DFT results

Q: What does RPBE//rev-vdW-DF2 give for the elementary step CHCHCHCHCHCHO* + * → CHCHCCHCHCHO* + H* on Rh(100)?
A: The activation barrier from the adsorbed reactant is 0.72 eV.

Task: estimate the PBEsol ΔSCF on r2SCAN+rVV10 geometries result for a C atom (in C2H6N; bonded to 3 H and N; one of 2 alike) of the adsorbed product of the step ZrCp(NMe2)3 → Zr(C5H5)(NMe2)2* + NMe2* on bare Ge(100) in the p(2×2) buckled-dimer reconstruction (surface concentration Γ = 0.78 nm⁻²) (remark: not checked against measurements; the product may have lower forms).
Answer: core-level C 1s binding-energy shift (relative to C bonded to 3 H and N in gaseous ZrCp(NMe2)3) -0.95 eV